Computed values

Formula & Space group & System & Method & Remark & Result \\
\hline
trigonal Sr$_{3}$ZnSb$_{2}$O$_{9}$ & P$\bar{3}$m1 & - & r2SCAN & - & magnetic moment 0.00 μB per atom \\
monoclinic Co$_{3}$O$_{2}$F$_{4}$ & P2$_{1}$/c & element: Co & r2SCAN+U (U by linear response) & - & band gap by r2SCAN+U, with its own U and no V 2.44 eV \\
rhombohedral Sc$_{4}$CoNi$_{2}$ & R$\bar{3}$m & - & r2SCAN & - & volume 17.4 Å³ per atom \\
La3Ni13B2 & P6/mmm & - & r2SCAN & not an altermagnet & spin polarisation of a current along its best direction 0.00 %; largest altermagnetic splitting 0.00 eV; mean altermagnetic splitting 0.000 eV \\